[rVV10] NiNb2S6 in C2/m, neutral Ni interstitial, 27-atom cell, from the pure elements: defect formation energy = 0.0 eV
[HSE] NaLiSn2Br6 in R3, neutral Na_{Sn} (site 1 of 2), 30-atom supercell, elemental reference states (remark: doubtful: it includes the strain energy of another functional's geometry): defect formation energy = -1.1 eV
[GGA-PBEsol] Sr5Ge2Si in I4/mcm, neutral v_{Ge}, 32-atom supercell, elemental reference states: defect formation energy = 1.8 eV
[r²SCAN] Pb2CdSe2Te in Immm, neutral Te-on-Se antisite, 30-atom cell, from the pure elements: defect formation energy = 0.4 eV
[r2SCAN+D3(BJ)-ATM] Zr3Pd4Ge2Si2 in C2/m, neutral Zr vacancy (6-fold site), 33-atom cell, from the pure elements: defect formation energy = 3.2 eV
[DFT-LDA] Hg3Zn3S4Se2 in Pmm2, neutral S_{Se} (next to 4 Hg), 24-atom supercell, elemental reference states (remark: doubtful: it includes the strain energy of another functional's geometry): defect formation energy = -0.1 eV
[DFT-LDA] In5Al3PSb7 in Pm, neutral v_{Sb} (site 2 of 7), 32-atom supercell, elemental reference states (remark: doubtful: it includes the strain energy of another functional's geometry): defect formation energy = 2.8 eV
[PBEsol+D3] In2GaAlAs4 in R3m, neutral Al_{In} (site 1 of 2), 32-atom supercell, elemental reference states (remark: doubtful: it includes the strain energy of another functional's geometry): defect formation energy = -0.5 eV
[r2SCAN+SOC] Mg3Au2Zn in P4/mmm, neutral v_{Mg} (next to 4 Au, 6 Mg and 4 Zn), 24-atom supercell, elemental reference states (remark: doubtful: it includes the strain energy of another functional's geometry): defect formation energy = 1.2 eV
[r2SCAN+D3(BJ)] Hf4ZrS8Te2 in P3m1, neutral v_{Te} (next to 3 Zr), 45-atom supercell, elemental reference states: defect formation energy = 2.4 eV
[PET-OMAD-S+D3(BJ) (machine-learned potential)] Hf3PtSe8 in P-3m1, neutral v_{Se} (site 4 of 4), 36-atom supercell, elemental reference states: defect formation energy = 3.7 eV
[BEEF-vdW] Ga6N2PAs3 in P1, neutral O_{i}, 24-atom supercell, elemental reference states (remark: doubtful: it includes the strain energy of another functional's geometry): defect formation energy = -1.3 eV